AgInZrTe$_{3}$ (P2$_{1}$/m) by r2SCAN → shear modulus (Hill average) 14.73 GPa, Young's modulus (Hill average) 37.71 GPa, Poisson's ratio (Hill average) 0.280, longitudinal speed of sound in a polycrystal 2.744 km/s, transverse speed of sound in a polycrystal 1.517 km/s
Hf$_{3}$RhCoCuAl$_{3}$ (P$\bar{6}$), neutral Cu on the Hf site, 27-atom supercell by MS0 → density of states within about 0.4 eV of the Fermi level 0.475 states/eV per atom
Ir$_{7}$Zn (Fm$\bar{3}$m), neutral Ir on the Zn site, 32-atom supercell by HISS (remark: doubtful) → density of states within about 0.4 eV of the Fermi level 0.495 states/eV per atom
Ir2Si (Pnma) by AM05 → density of states within about 0.4 eV of the Fermi level 0.490 states/eV per atom
(11$\bar{2}$0)-oriented Ti$_{4}$SiC$_{2}$Sb surface (P$\bar{6}$m2), 6.2 Å thick by SevenNet-0 (machine-learned potential) → surface energy 1.64 J/m²
ZrPtSSe$_{3}$ (Cm), 2D sheet, thickness 1 layer by HSE06+D3 (remark: doubtful) → ionization energy 5.90 eV
4Hc-tantalum(IV) selenide, Sn-for-Se substitution (site 1 of 4), 1-in-24 replacement by BEEF-vdW → density of states within about 0.4 eV of the Fermi level 0.610 states/eV per atom
TaRu5Si4, (101) film, about 9 Å thick (on the ordered crystal's own axes), with Co for the outermost Ru by PBEsol → density of states within about 0.2 eV of the Fermi level 0.470 states/eV per atom, spin polarisation near the Fermi level -0.70 %, largest spin moment on one atom 0.487 μB
Ti$_{3}$Si (Pm$\bar{3}$n), neutral O in an interstitial position, 32-atom supercell, Si-rich conditions by r2SCAN → formation energy -3.99 eV
strontium metatantalate (SrTa$_{2}$O$_{6}$), (010) slab, approximately 8 Å thick, indexed in the unit cell of the ordered structure by PBEsol → ionization energy 6.44 eV
MnIr$_{7}$ (I4/mmm), neutral Ir vacancy defect (site 3 of 3), 32-atom supercell, Ir-rich conditions by r2SCAN → formation energy 1.82 eV
SrPtGa$_{6}$ (P4/mmm) by r2SCAN+D3(BJ)+SOC → density of states within about 0.4 eV of the Fermi level 0.269 states/eV per atom
SnZnTe$_{2}$, neutral Te vacancy defect (next to 3 Sn) in a sheet, 36-atom supercell, referenced to the pure elements by PBEsol → formation energy 1.71 eV
(100)-oriented KCO$_{2}$H surface (Cmcm), 5.8 Å thick by HISS → computed band gap 7.52 eV
Sr2Ag2AsSb (Amm2) by r2SCAN → density of states within about 0.4 eV of the Fermi level 0.042 states/eV per atom
Ta$_{3}$RuSe$_{8}$ (Cm) by OFR2 → density of states within about 0.4 eV of the Fermi level 0.449 states/eV per atom